DFT results

formula & symmetry & case & method & result \\
\hline
Co (001) & Fm-3m & thickness t = 8.7 Å & r2SCAN meta-GGA & average DOS within approximately ±0.2 eV of the Fermi level 0.665 states/eV per atom; DOS spin polarization near E_F -61.74 %; largest local spin magnetic moment μ_spin 2.026 μ_B \\
In & I4/mmm & (110) surface, 14.6 Å film & DFT-LDA & average DOS within approximately ±0.2 eV of the Fermi level 0.405 states/eV per atom \\